* BS in Fm-3m: r²SCAN+rVV10 electronic density of states near the Fermi level (within about 0.2 eV) 0.256 states/eV per atom, average band velocity magnitude at E_F 13.89 10⁵ m/s, energy per atom referenced to the R3m structure 1249 meV per atom